First-principles data

Formula & Space group & Case & Theory & max. PKA displacement (E_PKA = 11.9 eV) [Å] & max. PKA displacement (E_PKA = 14.3 eV) [Å] & max. PKA displacement (E_PKA = 17.2 eV) [Å] & max. PKA displacement (E_PKA = 20.6 eV) [Å] & max. PKA displacement (E_PKA = 22.6 eV) [Å] & max. PKA displacement (E_PKA = 24.8 eV) [Å] \\
\hline
SiC & P63mc & C knock-on, polytype 4H, site: one of the inequivalent positions, coordination: 4 Si, cell: 192 atoms at 0 K, recoil direction: [-0.03 -0.97 1 0.8], angle to bonded-neighbor direction: 57°, impact parameter: 1.6 Å to Si lying 4.1 Å ahead & r²SCAN molecular dynamics & 1.60 & 1.90 & 2.50 & 3.27 & 4.37 & 5.16 \\